Formula & Symmetry & System & Functional & Remark & Result \\
\hline
TiHg & P4/mmm & - & r2SCAN, for the best-conducting or the mean polarisation & above a zero of ε1 at 1.21 eV that is too damped to count & lowest plasmon energy for the electric field along the most conductive direction or averaged over directions 12.78 eV \\
Sr$_{4}$Cu$_{3}$Si & P$\bar{6}$m2 & - & r2SCAN+rVV10 & - & volume per atom 31 Å3/atom \\
Cu$_{6}$ZnFe$_{2}$Ge$_{3}$S$_{12}$ & I$\bar{4}$ & (1 0 6) slab & DFT (r2SCAN) & may be polar & E$_{surf}$ 0.6 J/m^2 \\
LiSrSb & Pnma & - & r2SCAN+rVV10 & - & net magnetic moment μ 0.0 μ_B/atom \\